Simulation summary

r²SCAN+rVV10 run on bare Cu(111), reaction Ru(EtCp)2 → C14H17Ru* + H* (by C-H scission; Ru(EtCp)2 = bis(ethylcyclopentadienyl)ruthenium) at a full inhibitor layer of 1,2-ethanedithiol (bound by ethanedithiol → C2H5S2* + ½ H2; 6.1 per nm²), less one molecule per cell,, 1.48 nm² cell (remark: the inhibitors move aside, over an unknown barrier; the reference layer relaxed to a lower form) finished: QTAIM charge of the reacting Cu atom at the transition state = 0.20 e, QTAIM charge of the reacting C atom at the transition state = -0.18 e, QTAIM charge of the reacting H atom at the transition state = -0.15 e